DFT results

[r²SCAN+rVV10] HgIn2PaI6 (R3): average volume per atom = 46 Å³/atom